First-principles data

compound	symmetry	method	result
Rh5B2	C2/c	r²SCAN	absorption of a small sphere in water (400 to 700 nm) 14 μm²/μm³; absorption of a small sphere in water (700 to 1350 nm) 3.0 μm²/μm³
Y3AgAl8	R3m	r²SCAN	energy of formation -0.38 eV per atom
C24H22FeN4O2	P-1	r2SCAN with spin–orbit coupling	r2SCAN gap with the coupling 2.79 eV
Yb2Mn2O7	Fd-3m	HSE	theoretical band gap 2.72 eV